1. clean Si(001)-(2×1) modelled with a four-dimer supercell, reaction PH3(g) → PH2* + H* (dissociative adsorption) at the two atoms of one dimer (bare Si and bare Si), 1.18 nm² cell: r2SCAN+rVV10 R(P-Si) in the transition-state geometry, new bond 2.28 Å, R(H-Si) in the transition-state geometry, new bond 2.05 Å, TS bond length of the P–H bond that is cleaved 1.57 Å, lower bound on the TS imaginary frequency 911 cm-1